Calculated properties

Within r²SCAN, cobalt zinc silicide (Co7Zn4Si) in Immm is found to have a bulk modulus K of 167 GPa.